At the PBEsol level, the band of the antisymmetric Si-O stretch of O bonded to two Si (one mode per cell) at the reacting site after the step O-H* + SiMe3(NMe2) → O-SiMe3* + HNMe2 on α-quartz SiO2(10-10), vicinal silanol density 7.6 nm⁻² (1.3 nm² cell) (remark: not checked against measurements; the product may have lower forms) shows an infrared intensity (per cell, field normal to the surface) of 180 km/mol.